Calculated properties

amorphous In-Ga-Zn oxide (In:Ga:Zn = 2:1:1), In atom (neighbours O at 2.10, 2.12, 2.12, 2.23, 2.42 and 2.52 Å; nearest metal Zn at 3.27 Å; 3.18 Å from the defect) at interstitial H (charge +1; as a hydroxyl; nearest metals Zn at 2.5 Å, In at 2.7 Å, In at 2.8 Å, In at 3.2 Å and In at 3.2 Å) | LAK on r2SCAN geometries (remark: such values missed their lab check, which had only other elements; a learned potential made the glass) | QCC C_Q for In-115: -126 MHz | asymmetry ηQ of the quadrupole coupling tensor: 0.77
amorphous InGaZnO4, In atom (bonded to 5 O; to 4 O without the defect; 3.68 Å from the defect) at interstitial H (charge -1; as H on metal; nearest metals Ga at 1.8 Å, In at 1.9 Å, Ga at 2.7 Å, Zn at 3.0 Å and In at 3.1 Å) | HSE06 on r2SCAN geometries (remark: such values missed their lab check, which had only other elements; a learned potential made the glass; usually not the lowest form at this charge) | QCC C_Q for In-115: -196 MHz
amorphous In-Ga oxide (In:Ga = 1:1), In atom (bonded to 5 O; 3.95 Å from the defect) at interstitial H (charge -1; as H on metal; nearest metals In at 1.8 Å, Ga at 2.3 Å, Ga at 2.9 Å, In at 3.0 Å and Ga at 3.2 Å) | r²SCAN (remark: such values missed their lab check, which had only other elements; a learned potential made the glass; usually not the lowest form at this charge) | QCC C_Q for In-115: 183 MHz | asymmetry ηQ of the quadrupole coupling tensor: 0.81
amorphous In2O3, In atom (bonded to 5 O; 3.02 Å from the defect) at an O vacancy holding two H (charge 0; as two H on metals; the missing O was bonded to 4 In; nearest metals In at 2.0 Å, In at 2.1 Å, In at 2.9 Å, In at 3.2 Å and In at 3.6 Å) | LAK on r2SCAN geometries (remark: such values missed their lab check, which had only other elements; a learned potential made the glass; the structure isn't a minimum in HSE06; the sign means little, as η is near 1) | QCC C_Q for In-115: -296 MHz
amorphous In-Ga-Zn-O (In:Ga:Zn = 10:1:1), In atom (bonded to 5 O at 2.02 to 2.37 Å), quenched, defect-free, sample ID 3 | r²SCAN (remark: such values missed their lab check, which had only other elements; a learned potential made the glass) | QCC C_Q for In-115: -335 MHz | asymmetry ηQ of the quadrupole coupling tensor: 0.15
amorphous In-Ga-Zn oxide (In:Ga:Zn = 5:1:3), In atom (bonded to 6 O; 3.17 Å from the defect) at an O vacancy holding two H (charge +2; as one H on metal and a hydroxyl; the missing O was bonded to 2 In and 1 Zn; nearest metals In at 2.0 Å, In at 2.1 Å, Zn at 2.3 Å, In at 3.2 Å and Zn at 3.3 Å) | LAK on r2SCAN geometries (remark: such values missed their lab check, which had only other elements; a learned potential made the glass) | QCC C_Q for In-115: 102 MHz
amorphous In-Ga-Zn oxide (In:Ga:Zn = 2:1:2), In atom (bonded to 5 O; 3.86 Å from the defect) at interstitial H (charge +1; as a hydroxyl; nearest metals Ga at 2.3 Å, Ga at 2.3 Å, Zn at 2.7 Å, In at 2.8 Å and Zn at 3.0 Å) | HSE06 on r2SCAN geometries (remark: such values missed their lab check, which had only other elements; a learned potential made the glass; the sign means little, as η is near 1) | QCC C_Q for In-115: -208 MHz
amorphous In-Ga-Zn-O (In:Ga:Zn = 1:3:2), In atom (bonded to 5 O; 3.54 Å from the defect) at an O vacancy holding one H (charge -1; as H on metal; the missing O was bonded to 1 In and 2 Ga; nearest metals Ga at 1.5 Å, Ga at 1.7 Å, In at 2.7 Å, Zn at 3.1 Å and In at 3.5 Å) | LAK on r2SCAN geometries (remark: such values missed their lab check, which had only other elements; a learned potential made the glass; metals trap two of the electrons, and in HSE06 such forms are almost never as stable as charge +1) | QCC C_Q for In-115: -211 MHz
a-In-Ga-O (cation ratio In:Ga = 3:1), In atom (bonded to 6 O at 2.02 to 2.36 Å), quenched, defect-free, sample ID 1 | r2SCAN with semicore states (remark: such values missed their lab check, which had only other elements; a learned potential made the glass; the sign means little, as η is near 1) | QCC C_Q for In-115: 260 MHz
a-In-Zn-O (cation ratio In:Zn = 1:1), In atom (bonded to 6 O at 2.11 to 2.54 Å), quenched, defect-free, sample ID 1 | r2SCAN with semicore states (remark: such values missed their lab check, which had only other elements; a learned potential made the glass) | QCC C_Q for In-115: 280 MHz
amorphous In-Ga-Zn-O (In:Ga:Zn = 4:1:1), In atom (bonded to 6 O at 2.12 to 2.33 Å), quenched, defect-free, sample ID 3 | r2SCAN with semicore states (remark: such values missed their lab check, which had only other elements; a learned potential made the glass) | QCC C_Q for In-115: 137 MHz
amorphous In-Ga-Zn oxide (In:Ga:Zn = 3:1:2), In atom (bonded to 5 O; 3.83 Å from the defect) at an O vacancy (charge +2; the missing O was bonded to 3 In and 1 Zn; nearest metals In at 2.4 Å, In at 2.5 Å, In at 2.6 Å, Zn at 2.8 Å and In at 3.5 Å) | r²SCAN (remark: such values missed their lab check, which had only other elements; a learned potential made the glass) | QCC C_Q for In-115: -357 MHz | asymmetry ηQ of the quadrupole coupling tensor: 0.87
amorphous In-Ga-Zn-O (In:Ga:Zn = 1:2:1), In atom (neighbours O at 2.02, 2.05, 2.23, 2.29, 2.33 and 2.60 Å; nearest metal Ga at 3.24 Å; 2.66 Å from the defect) at interstitial H (charge +1; as a hydroxyl; nearest metals Ga at 2.5 Å, In at 2.7 Å, Zn at 2.7 Å, In at 2.9 Å and Ga at 2.9 Å) | LAK on r2SCAN geometries (remark: such values missed their lab check, which had only other elements; a learned potential made the glass) | QCC C_Q for In-115: -401 MHz | asymmetry ηQ of the quadrupole coupling tensor: 0.29
a-In-Zn-O (cation ratio In:Zn = 5:1), In atom (bonded to 5 O and 1 H; to 6 O without the defect; 1.99 Å from the defect) at an O vacancy holding one H (charge +1; as H on metal; the missing O was bonded to 4 In and 1 Zn; nearest metals Zn at 1.9 Å, In at 2.4 Å, In at 2.6 Å, In at 2.8 Å and In at 2.8 Å) | HSE06 on r2SCAN geometries (remark: such values missed their lab check, which had only other elements; a learned potential made the glass) | QCC C_Q for In-115: 210 MHz
a-In-Zn-O (cation ratio In:Zn = 2:1), In atom (bonded to 4 O; to 5 O without the defect; 2.64 Å from the defect) at an O vacancy holding one H (charge +1; as H on metal; the missing O was bonded to 3 In and 1 Zn; nearest metals Zn at 1.8 Å, In at 2.1 Å, In at 2.3 Å, In at 2.6 Å and In at 3.4 Å) | HSE06 on r2SCAN geometries (remark: such values missed their lab check, which had only other elements; a learned potential made the glass) | QCC C_Q for In-115: 382 MHz
amorphous In-Ga-Zn-O (In:Ga:Zn = 4:2:3), In atom (bonded to 6 O; 3.63 Å from the defect) at interstitial H (charge -1; as H on metal; nearest metals Ga at 1.8 Å, In at 1.8 Å, Zn at 2.5 Å, In at 2.8 Å and Ga at 2.8 Å) | LAK on r2SCAN geometries (remark: such values missed their lab check, which had only other elements; a learned potential made the glass; usually not the lowest form at this charge) | QCC C_Q for In-115: -104 MHz